Calculated properties

cubic Y2O3, titanium dopant on an yttrium site (Ti_{Y}), charge +2, spin 1/2, on the Y site with 6 O at a mean 2.28 Å, about C1 symmetry by DFT-HSE06 → total spin-up minus spin-down population of the O atoms 1.04 electrons, total spin-up minus spin-down population of the Ti atoms -0.02 electrons, total spin-up minus spin-down population of the Y atoms -0.03 electrons
clean AlN(10-10), C atom (in C2H6N; bonded to 3 H and N; C-N 1.42 Å) of the adsorbed product of the step Ti(NMe2)4 → Ti(NMe2)3* + NMe2*, coverage 1.08 per nm² by HSE06 ΔSCF on r²SCAN+rVV10 geometries (remark: its lab check passed, but had no case like this; the product may have lower forms) → C 1s binding energy (referenced to the vacuum level of the adsorbate-free surface, calibrated to one measured line) 290.60 eV
surface reaction CHCHCHCC(ads) + O(ads) → CCHCHCC(ads) + OH(ads) on Ir(100) by harmonic transition-state theory on r²SCAN+rVV10//rev-vdW-DF2 (remark: the same calculation in rev-vdW-DF2 missed its lab check on barriers; a lower minimum lies just before the saddle) → log10(k_f/s⁻¹) at 200 °C, per site at unit coverages 8.4, log10(k_f/s⁻¹) at 300 °C, per site at unit coverages 9.2, log10(k_f/s⁻¹) at 400 °C, per site at unit coverages 9.7
Ga vacancy with added H near the interface of Al2SiO5 on GaN(0001), 3.5 Å into the GaN from interface 1, the Ga face, (0001), of GaN against Al2SiO5 by HISS (remark: one site in one model; shallow levels aren't counted; the defect moves or rebonds away from this site; includes a wider rearrangement of the stack; a more oxidized form may be more stable) → stable charge state at the VBM of GaN 4 e, q (E_F at GaN CBM) -2 e
the reaction ScI3* → ScI2* + I* on Al/Sc-terminated Al3Sc(111) precovered with 16.4 Al per nm², 1.16 nm² cell by harmonic transition-state theory on r²SCAN+rVV10//rev-vdW-DF2 (remark: the same calculation in rev-vdW-DF2 missed its lab check on clean surfaces' barriers; the surface itself rearranges; the barrier may be too high, as the path starts above the reactants' lowest state; the saddle has no imaginary mode on a rigid slab; the saddle is mainly another motion than the bond's breaking; may be too fast, as any rise to the separated fragments isn't counted) → log10 of the forward rate constant in s⁻¹ at 200 °C 3.9, log10 of the forward rate constant in s⁻¹ at 300 °C 5.4, log10 of the forward rate constant in s⁻¹ at 400 °C 6.4
monoclinic ZrO2 [P21/c], oxygen vacancy complexed with a scandium dopant on a zirconium site (V_{O}–Sc_{Zr}), charge +2, spin 1/2, on the O site with 3 Zr at a mean 2.09 Å, about C1 symmetry, nucleus: Zr with 7 O at 2.04 to 2.28 Å, 4.66 Å from the atom with the most spin by DFT-HSE06 (remark: the isotropic part is numerically unsure by about 3 MHz; the isotropic part lacks core polarization) → ⁹¹Zr principal hyperfine coupling constant of smallest magnitude -2.01 MHz, intermediate-magnitude principal value of the ⁹¹Zr hyperfine tensor -2.04 MHz, ⁹¹Zr hyperfine interaction tensor eigenvalue of greatest magnitude -5.58 MHz
amorphous Ga-Zn oxide (Ga:Zn = 2:1), Zn atom (bonded to 5 O; to 4 O without the defect; 2.81 Å from the defect) at interstitial H (charge -1; as H on metal; nearest metals Ga at 1.6 Å, Ga at 2.7 Å, Zn at 2.8 Å, Zn at 3.0 Å and Ga at 3.0 Å) by DFT-r2SCAN (remark: not checked against measurements; a learned potential made the glass; usually not the lowest form at this charge; includes a lasting rearrangement of the glass; without the cell's charged background, about 0.2 eV higher per unit of positive charge; with the core hole its sign may differ) → initial-state contribution to the Zn 1s binding energy shift from the average over Zn atoms in the defect-free film 0.14 eV, defect-induced initial-state shift in the Zn 1s binding energy of the same atom -0.40 eV
a-In-Zn-O (cation ratio In:Zn = 1:2), O atom (bonded to 2 In and 2 Zn; to 3 In and 1 Zn without the defect; 2.94 Å from the defect) at an O vacancy (charge +2; the missing O was bonded to 2 In and 2 Zn; nearest metals In at 2.4 Å, In at 2.4 Å, Zn at 2.5 Å, Zn at 2.5 Å and Zn at 2.8 Å) by HSE06 on r²SCAN geometries (remark: such values missed their lab check; a learned potential made the glass; includes a lasting rearrangement of the glass) → NQCC C_Q for ¹⁷O -1.66 MHz
conversion of the ring species cyclo[CH(SiCl)CHCHCHCH]* to cyclo[CH(Si)CHCHCHCH]* with release of Cl* onto Si/Ti-terminated Ti5Si3(0001) by RPBE//rev-vdW-DF2 (remark: the program warned about an electronic state) → E_TS − E_IS, with the adsorbed reactant as initial state 0.02 eV
bare (001) surface of monoclinic HfO2, C atom (bonded to F and 2 C, and to Hf of the surface) of intact adsorbed hexafluorobutadiene, coverage 0.95 per nm² by r²SCAN on r²SCAN+rVV10 geometries (remark: the surface is metastable, as it has a lower form; at best metastable, as a reacted form is lower; a bond of the surface opens) → ground-state Bader charge of C 0.28 e, QTAIM charge of C in the presence of the core hole, including the hole's charge -0.54 e, extra electrons in the adsorbate's Bader volumes with the core hole relative to the ground state (overestimate of charge transfer) 0.28
Ta/N co-doped BaZrO3 perovskite (1 Ta replacing Zr and 1 N replacing O per 8 f.u.), lowest arrangement found, stress-free, space group P4, pseudocubic axes a ≤ b ≤ c, single domain at 0 K and fixed strain by DFT-PBEsol (remark: not checked against measurements) → ε_r along b between E = −1 and +1 MV/cm 63.9, induced polarization ΔP along b at E = 1 MV/cm 5.57 μC cm⁻², stored energy density at 1 MV/cm along the b axis 2.76 J/cm³
substitutional Au on the Ti site in amorphous TiN, mean over sites by RPBE on r²SCAN geometries (remark: not checked against measurements; a learned potential made the glass; some hops differ from the host atom's; some hops don't start from their lowest state; only 2 sites gave a value; sites were chosen for an easy hop of the host's atom) → binding energy to a neighboring Ti vacancy (positive = attractive) -0.08 eV
monoclinic (P21/c) Hf0.5Zr0.5O2 with Sr on 3.12% of the cation sites and compensating vacancies on 1.56% of the O sites, clamped to the polar phase's (001) plane at +2% biaxial strain, in its own lowest orientation, one quasi-random Zr16Hf15SrO63 cell by HSE06 on r²SCAN+rVV10 geometries (remark: not checked against measurements) → energy above the polar Pca2_1 film -81.6 meV per formula unit
a-In-Ga-O (cation ratio In:Ga = 1:2), O atom (bonded to 2 In and 1 Ga; 2.49 Å from the defect) at an O vacancy (charge +2; the missing O was bonded to 3 In and 1 Ga; nearest metals Ga at 2.3 Å, In at 2.3 Å, In at 2.4 Å, In at 2.7 Å and Ga at 2.9 Å) by HSE06 on r²SCAN geometries (remark: such values missed their lab check; a learned potential made the glass) → NQCC C_Q for ¹⁷O 6.48 MHz
α-AlF3(01-12) plus one AlF3 unit, reaction Al(CF3COO)* + 2 F* → AlF2(CF3COO)(g) at the added Al atom (originally bonded to 5 F), 1.92 nm² cell by HSE06-D3(BJ)//r²SCAN+rVV10 (remark: not checked against measurements; a state may be metastable) → etch product desorption energy 3.12 eV
hydroxylated (101) face of α-cristobalite SiO2 with 4.9 OH nm⁻² present as single silanols, band of the torsion of OH bonded to Hf (one mode per cell) at the reacting site before the step O-Hf(C5H5)(NMe2)(OH)* + H2O → O-Hf(C5H5)(OH)2* + HNMe2 (earlier: HfCp(NMe2)3 binds at O-H and loses NMe2 as HNMe2, then H2O replaces the grafted group's NMe2 with OH, releasing HNMe2), 1.6 nm² cell by DFT-PBEsol (remark: such values missed their lab check in r2SCAN+rVV10; less sure, as it couples to atoms that were held) → wave number (harmonic) 601 cm^-1
GaN, nitrogen vacancy complexed with a boron dopant on a gallium site (V_{N}–B_{Ga}), net spin 0 μB at charge +3 and 1 μB at charge +2 by HSE06 + one-dimensional multiphonon theory (remark: one charge is never the lowest (negative U); the repulsion is overstated; such values missed their lab check badly, and real capture can be far faster) → direct multiphonon hole capture cross-section at 300 K, charge state +2 5.8e-20 cm², direct multiphonon hole capture cross-section at 150 K, charge state +2 3.9e-21 cm², direct multiphonon hole capture cross-section at 450 K, charge state +2 1.9e-19 cm², hole capture coefficient C_p at 300 K by direct multiphonon capture, initial charge state +2 5.8e-13 cm³/s, local Arrhenius activation energy of the cross-section for capturing a hole at charge +2, near 300 K 0.08 eV
SiF4 + HBr → SiBrF3 + HF (gas-phase protonolysis) by transition-state theory with Eckart tunneling on ωB97M-V//ωB97X-D3(BJ) (remark: this method missed its lab check on rates) → log10(k_∞/cm³ molecule⁻¹ s⁻¹) at 100 °C -35.0, log10(k_∞/cm³ molecule⁻¹ s⁻¹) at 200 °C -30.2, log10(k_∞/cm³ molecule⁻¹ s⁻¹) at 300 °C -27.0, log10(k_∞/cm³ molecule⁻¹ s⁻¹) at 400 °C -24.8
one W atom on free-standing monolayer 1H-MoS2 with Nb in place of one Mo by HSE06+rVV10 on r²SCAN+rVV10 geometries (remark: not checked against measurements; the path crosses beside the opening; assumes that the spin changes freely; a lower state that displaces an atom of the sheet isn't counted) → through-sheet diffusion barrier from the deepest site 2.27 eV
hydroxylated α-Al2O3(1-102) slab with a terminal OH density of 4.1 nm⁻² and a bridging OH density of 4.1 nm⁻², etch step *Al + *OH + HF(g) + HF(g) → *Al-F + HF(g) + H2O(g) (HF turning OH into H2O, with a second HF as the proton's relay), 1.22 nm² cell by r²SCAN+rVV10 (remark: not checked against measurements; a higher saddle may lie on the way; a lower path may exist; the saddle covers only a later part of the step; the saddle covers only part of the step) → E(TS) − E(adsorbed products) 1.51 eV
inward diffusion of F at the Co/Si-terminated CoSi2(110) surface, 1.2 F atoms/nm², from its most stable site on the surface to that up to 2.15 Å deep by RPBE on rescaled rev-vdW-DF2 geometries (remark: not checked against measurements) → overall energy barrier without zero-point correction 4.43 eV
one niobium atom on an unsupported 1H-phase MoSe2 monolayer with one selenium vacancy on the upper side by r²SCAN+rVV10 (remark: this method missed its lab check) → adsorption energy at the most stable site, relative to the isolated atom (positive = bound) 5.56 eV, E_f at the lowest-energy site (μ_Nb = bulk Nb) 1.20 eV, ΔE at the most stable site, relative to an adatom on the defect-free sheet -3.37 eV
AlH(N(CH3)3) adsorbed at the Al-terminated (100) face of NiAl by rev-vdW-DF2 → minimum Al-Al bond length between adsorbate and surface 2.62 Å, shortest adsorbate-to-substrate H–Al bond distance 1.72 Å, intramolecular Al–N bond length of the adsorbed species 2.07 Å, intramolecular C–N bond length of the adsorbed species 1.48 Å, intramolecular Al–H bond length of the adsorbed species 1.79 Å
C [Fd-3m], Cd on C's site, net spin 2 μB at charge 0 and 1 μB at charge -1 by DD-r²SCAN (remark: such values missed their lab check) → luminescence band width at 0 K for capture of an electron by the defect with charge 0 0.20 eV, emission bandwidth at 0 K for hole capture by a center of charge -1 0.19 eV
otherwise Cl-covered Ge(001)-2×1, reaction SnCl4(g) → SnCl3* + Cl* (dissociative adsorption) at the two atoms of one dimer (bare Ge and bare Ge), 2.56 nm² cell by transition-state theory on HSE06-D3(BJ)//r²SCAN+rVV10 (remark: r2SCAN+rVV10 missed its lab check on barriers) → base-10 logarithm of the rate constant (s⁻¹) at 300 °C, with the adsorbed state as the initial state 10.8, base-10 logarithm of the rate constant (s⁻¹) at 400 °C, with the adsorbed state as the initial state 11.0, base-10 logarithm of the rate constant (s⁻¹) at 500 °C, with the adsorbed state as the initial state 11.2
Si, interstitial carbon atom complexed with a substitutional platinum atom (C_{i}–Pt_{Si}), net spin 1 μB at charge +1 and 0 μB at charge 0, in a metastable form at charge +1 by HISS (remark: the same atoms are lower as another defect; the spin is unsure; such barriers missed their lab check, and real ones can be far lower) → Marcus barrier for electron capture in charge state +1 2.07 eV, nonradiative hole capture barrier in the Marcus approximation, charge state 0 before capture 0.02 eV
amorphous InGaZnO4 (cooled at 3 K/ps), O atom (neighbours Ga at 1.80 Å (which has 2 O), Ga at 1.87 Å (4 O), In at 2.24 Å (6 O); 2.74 Å from the defect) at an O vacancy holding one H (charge 0; as H on metal; the missing O was bonded to 2 In and 1 Ga; nearest metals Ga at 1.7 Å, In at 2.0 Å, In at 2.4 Å, Ga at 3.3 Å and Zn at 3.4 Å) by DFT-r2SCAN (remark: not checked against measurements; a learned potential made the glass; it may ionize in a larger cell; this form is never the stable one in HSE06) → ¹⁷O Fermi contact term -17.0 MHz, ¹⁷O hyperfine principal value (smallest in magnitude) -5.3 MHz, ¹⁷O hyperfine principal value (intermediate in magnitude) -5.6 MHz, principal ¹⁷O hyperfine coupling constant of largest magnitude -40.1 MHz
Si–N bond cleavage in SiF3-NHSi(CH3)3 (a cluster model of SiCN) by H3PO4 in aqueous solution, 3 further explicit waters, etchant at 1 mol/L, associative path by LC-ωPBE-D3(BJ)/SMD//B3LYP-D4 (remark: this method missed its lab check) → G(reactant complex) − G(separated reactants) at 25 °C 31.7 kJ mol⁻¹, relative free energy ΔG of the adduct IM1 at 25 °C (separated reactants taken as zero) 12.2 kJ mol⁻¹, Gibbs free energy of the second transition state (H transfer) relative to the separated reactants at 25 °C 16.7 kJ mol⁻¹, Gibbs energy ΔG of the 2nd intermediate (addition complex) relative to the infinitely separated reactants at 25 °C -15.6 kJ mol⁻¹, ΔG(isolated reactants → TS3) at 25 °C with the Si-O bond forming in TS3 2.6 kJ mol⁻¹, G(INT3, adduct) − G(separated reactants) at 25 °C -42.4 kJ mol⁻¹
ordered In0.25Al0.75As [P-43m], tungsten dopant on an aluminum site (W_{Al}), an ordered alloy by r²SCAN with HSE06 band edges (remark: a further charge may be stable) → lowest value of q among the stable charge states -1 e
Mg-W co-doped h-BN-like AlN (25% Mg, 8.33% W of cation sites), constrained to be planar, stress-free, one quasi-random Al32Mg12W4N48 cell by HSE06 on r²SCAN+rVV10 geometries (remark: not checked against measurements) → ΔE_VBM with respect to the wurtzite phase (aligned at anion sites) 0.25 eV, LUMO level relative to the wurtzite phase's LUMO, aligned at the anions -0.64 eV
a shorted capacitor of polar (Pca21) Hf0.5Zr0.5O2 (111) between Ru(0001) electrodes, 6 cation planes thick, ordered alloy, hcp Ru strained to fit the film, abrupt single-domain model, polarization counted from cubic fluorite, with Ta in place of the metal of the electrode's first plane at its top interface, polarized toward the top interface by PBEsol on r²SCAN+rVV10 geometries (remark: not checked against measurements; the film became distorted at an interface) → ΔΦ_B,n,top relative to the unmodified interface -0.73 eV
β-Si3N4(0001) with 6.0 NH2 and 6.0 NH per nm², band of the N-H stretch of weakly hydrogen-bonded NH bonded to two Si (3 modes per cell) at the reacting site before the step N-H* + HfI4 → N-HfI3* + HI, 1.5 nm² cell by DFT-PBEsol (remark: not checked against measurements) → IR intensity per cell with the field normal to the surface 56 km/mol